DFT results

La₃ScO₆ (Pm) (spin-unpolarized) was studied in r²SCAN+U, where its ρ_calc equals 6.23 g/cc.
Within r2SCAN meta-GGA, TiAl3-type Pd3Tl (I4/mmm) is found to have a formation energy per atom of -0.24 eV atom⁻¹.
Within r²SCAN+rVV10, the (001) surface of CaHgPoTe (Pmmm) is found to have a surface energy of 0.36 J/m2.
ScMgCBr (P6₃mc) was studied in r2SCAN meta-GGA, where its mean atomic volume equals 18.0 Å3/atom.